DFT results

Within r²SCAN, an Os substitutional on Ga in indium gallium zinc oxide (P2/m) (no cation disorder, net spin moment per supercell 2 μB in charge state +1 and 3 μB in charge state 0) (remark: a lower electronic state was found; one charge would lose its carrier to a band; such barriers missed their lab check, and real ones can be far lower) is found to have a classical capture barrier from the configuration-coordinate curves (electron capture at charge +1) of 0.34 eV and a classical capture barrier from the configuration-coordinate curves (hole capture at charge 0) of 0.26 eV.

Within HISS, a Rh substitutional on Ga in wurtzite gallium mononitride (total spin moment of 1 μB in the +1 charge state and 2 μB in the 0 charge state) (remark: from an extrapolated curve; such barriers missed their lab check, and real ones can be far lower) is found to have a classical capture barrier from the configuration-coordinate curves (electron capture at charge +1) of 1.18 eV and a classical capture barrier from the configuration-coordinate curves (hole capture at charge 0) of 0.35 eV.

Within HISS, the Hf vacancy in zircon-type hafnium(IV) silicate (total spin moment of 0 μB in the -2 charge state and 1 μB in the -3 charge state) (remark: a lower electronic state was found; one charge is never the lowest (negative U); one vibration describes it poorly; such barriers missed their lab check, and real ones can be far lower) is found to have a classical capture barrier from the configuration-coordinate curves (electron capture at charge -2) of 0.00 eV, a Marcus capture barrier (electron capture at charge -2) of 0.05 eV, a classical capture barrier from the configuration-coordinate curves (hole capture at charge -3) of 0.29 eV and a Marcus capture barrier (hole capture at charge -3) of 0.14 eV.

Within HISS, an interstitial C atom in 2H-aluminium nitride (total spin moment of 1 μB in the +1 charge state and 2 μB in the 0 charge state) (remark: the spin is unsure; such barriers missed their lab check, and real ones can be far lower) is found to have a classical capture barrier from the configuration-coordinate curves (electron capture at charge +1) of 2.21 eV, a Marcus capture barrier (electron capture at charge +1) of 1.09 eV, a classical capture barrier from the configuration-coordinate curves (hole capture at charge 0) of 1.04 eV and a Marcus capture barrier (hole capture at charge 0) of 0.99 eV.

A vacancy of Al in α-Al2O3 (R-3c) (net spin 2 μB at charge -1 and 1 μB at charge -2, in a metastable form at charge -1) was studied in HISS (remark: from an extrapolated curve; such barriers missed their lab check, and real ones can be far lower), where its classical capture barrier from the configuration-coordinate curves (hole capture at charge -2) equals 0.07 eV.

Within HSE06, a Cr substitutional on Hf in m-hafnium(IV) oxide (total spin moment of 1 μB in the +1 charge state and 2 μB in the 0 charge state) (remark: the host also self-traps holes; such barriers missed their lab check, and real ones can be far lower) is found to have a classical capture barrier from the configuration-coordinate curves (hole capture at charge 0) of 0.03 eV and a Marcus capture barrier (hole capture at charge 0) of 0.04 eV.

Within r²SCAN, a Mn substitutional on Si in beta-trisilicon tetranitride (total spin moment of 4 μB in the -1 charge state and 5 μB in the -2 charge state) (remark: from an extrapolated curve; such barriers missed their lab check, and real ones can be far lower) is found to have a classical capture barrier from the configuration-coordinate curves (hole capture at charge -2) of 1.30 eV.

An Ir substitutional on In in cubic indium monophosphide (F-43m) (total spin moment of 0 μB in the +2 charge state and 1 μB in the +1 charge state) was studied in r²SCAN (remark: from an extrapolated curve; such barriers missed their lab check, and real ones can be far lower), where its classical capture barrier from the configuration-coordinate curves (electron capture at charge +2) equals 0.74 eV.

Within HISS, a Mo substitutional on In in bixbyite diindium trioxide (In site type: 6 × O at mean 2.19 Å, spin polarization 1 μB at q = +2 and 2 μB at q = +1, metastable minimum used for q = +2) (remark: from an extrapolated curve; such barriers missed their lab check, and real ones can be far lower) is found to have a classical capture barrier from the configuration-coordinate curves (electron capture at charge +2) of 0.00 eV.

Within HISS, W on Si's site in 4H-SiC (P63mc) (on the quasi-cubic site of Si, net spin 1 μB at charge +1 and 2 μB at charge 0) (remark: from an extrapolated curve; such barriers missed their lab check, and real ones can be far lower) is found to have a classical capture barrier from the configuration-coordinate curves (hole capture at charge 0) of 1.54 eV.

Within HISS, a Mg substitutional on Hf in hafnium zirconate (Pc) (total spin moment of 1 μB in the -1 charge state and 0 μB in the -2 charge state) (remark: one charge is never the lowest (negative U); the host also self-traps holes; from an extrapolated curve; such barriers missed their lab check, and real ones can be far lower) is found to have a classical capture barrier from the configuration-coordinate curves (hole capture at charge -2) of 0.01 eV.

Cr at a substitutional site in germanium-I (total spin moment of 3 μB in the -1 charge state and 4 μB in the -2 charge state) was studied in HSE06 (remark: the carrier changes its orbital on the way; this level is far from its measurements; from an extrapolated curve; such barriers missed their lab check, and real ones can be far lower), where its classical capture barrier from the configuration-coordinate curves (hole capture at charge -2) equals 0.81 eV.

Within HISS, the O vacancy in beta-gallium sesquioxide (O site type: 3 × Ga at mean 1.91 Å, spin polarization 0 μB at q = +2 and 1 μB at q = +1, metastable minimum used for q = +2) (remark: one charge is never the lowest (negative U); one vibration describes it poorly; the host also self-traps holes; such barriers missed their lab check, and real ones can be far lower) is found to have a classical capture barrier from the configuration-coordinate curves (hole capture at charge +1) of 0.86 eV.

Re on Zr's site in monoclinic ZrO2 (P21/c) (net spin 3 μB at charge 0 and 2 μB at charge -1) was studied in HISS (remark: such barriers missed their lab check, and real ones can be far lower), where its classical capture barrier from the configuration-coordinate curves (electron capture at charge 0) equals 0.00 eV and its Marcus capture barrier (electron capture at charge 0) equals 0.00 eV.

Within HSE06, Tc on Ga's site in CuAu-I ordered InGaAs2 (P-4m2) (net spin 1 μB at charge +1 and 0 μB at charge 0) (remark: such barriers missed their lab check, and real ones can be far lower) is found to have a classical capture barrier from the configuration-coordinate curves (electron capture at charge +1) of 0.27 eV, a Marcus capture barrier (electron capture at charge +1) of 0.30 eV, a classical capture barrier from the configuration-coordinate curves (hole capture at charge 0) of 0.12 eV and a Marcus capture barrier (hole capture at charge 0) of 0.11 eV.

Within HISS, Nb at a substitutional site in elemental silicon-I (total spin moment of 1 μB in the 0 charge state and 2 μB in the -1 charge state) (remark: such barriers missed their lab check, and real ones can be far lower) is found to have a classical capture barrier from the configuration-coordinate curves (electron capture at charge 0) of 2.05 eV and a Marcus capture barrier (electron capture at charge 0) of 2.09 eV.

Au on Si's site in α-quartz SiO2 (P3221) (net spin 1 μB at charge 0 and 0 μB at charge -1) was studied in HSE06 (remark: the carrier changes its orbital on the way; from an extrapolated curve; such barriers missed their lab check, and real ones can be far lower), where its classical capture barrier from the configuration-coordinate curves (hole capture at charge -1) equals 0.43 eV.

A vacancy of Si in zinc-blende SiGe (F-43m) (an ordered alloy, net spin 3 μB at charge -1 and 2 μB at charge -2) was studied in r²SCAN (remark: the spin is unsure; such barriers missed their lab check, and real ones can be far lower), where its classical capture barrier from the configuration-coordinate curves (electron capture at charge -1) equals 0.04 eV, its Marcus capture barrier (electron capture at charge -1) equals 0.01 eV and its Marcus capture barrier (hole capture at charge -2) equals 0.60 eV.

An Ag substitutional on Zn in B4 zinc monoxide (total spin moment of 1 μB in the 0 charge state and 0 μB in the -1 charge state) was studied in DD-r2SCAN (remark: such barriers missed their lab check, and real ones can be far lower), where its classical capture barrier from the configuration-coordinate curves (electron capture at charge 0) equals 0.29 eV, its Marcus capture barrier (electron capture at charge 0) equals 0.36 eV and its Marcus capture barrier (hole capture at charge -1) equals 0.17 eV.